Simulation summary

We ran r²SCAN on an In atom (with a share of the trapped electrons; neighbours O at 2.27, 2.41 and 2.46 Å; nearest metal Ga at 3.30 Å; 2.51 Å from the defect) at interstitial H (charge -1; as a hydroxyl; nearest metals Zn at 2.5 Å, In at 2.5 Å, In at 2.6 Å, Zn at 2.6 Å and In at 3.6 Å) in InGaZnO4 in a low-density amorphous state at 5.24 g/cm³ (remark: such values missed their lab check, which had only other elements; a learned potential made the glass; metals trap two of the electrons, and in HSE06 such forms are almost never as stable as charge +1; includes a lasting rearrangement of the glass; the sign means little, as η is near 1) and found that its ¹¹⁵In quadrupole coupling C_Q (eQV_zz/h) is 210 MHz and its EFG tensor asymmetry is 0.88.